First-principles data

## bare α-quartz SiO2(0001), closed by siloxane bridges, band of the symmetric C-H stretch of CH3 bonded to N (the higher in wavenumber of 2 such; one mode per cell) at the reacting site after the step Hf(NEtMe)4 → Hf(NEtMe)3* + NEtMe*, 1.4 nm² per periodic cell
r2SCAN+rVV10 results
remark: such values missed their lab check in r2SCAN+rVV10; the product may have lower forms
wave number (harmonic): 3055 1/cm
band position with Morse anharmonic correction: 2927 1/cm
harmonic frequency of the deuterated isotopologue (D replacing H): 2201 1/cm

## monoclinic HfO<sub>2</sub>, hydrogen interstitial defect, charge +1, C1 symmetry, local vibrational mode: the highest of 2, mainly a stretch of O-H
RPBE at r2SCAN's lattice results
wave number within the harmonic approximation: 3416 1/cm

## H-covered Si(110), band of the bend of SiH bonded to Ge and two Si (2 modes per cell) at the reacting site after the step H* + H* → H2(g) (at two bonded surface atoms (Ge-H and Ge-H)), 1.3 nm² cell
rev-vdW-DF2 results
remark: the product may have lower forms
intensity-weighted centroid of the harmonic frequencies: 596 1/cm

## beta-Si<sub>3</sub>N<sub>4</sub> (P6<sub>3</sub>/m), pair made of a phosphorus substitutional on silicon and a hydrogen interstitial defect, charge -2, C1 symmetry, local vibrational mode: the highest of 2, mainly a stretch of N-H
PBEsol at r2SCAN's lattice results
wave number within the harmonic approximation: 3075 1/cm